Simulation summary

Compound  System  Functional  Remark  Bader charge of the attacked Ge [e]  Bader charge of the leaving Se [e]  Bader charge of the molecule's N [e]  Bader charge of the transferred H [e]
amorphous GeSe2  reaction Ge-Se + NH3 → Ge-NH2 + H-Se of one molecule with one Ge-Se bond, at one 2.4 Å bond picked for a low product, with the attacked Ge bonded to 4 Se, and the leaving Se to 1 Se and 1 Ge at an angle of 108° to the bond, in the product  r2SCAN+rVV10  a learned potential made the glass  1.30  0.10  -1.34  -0.04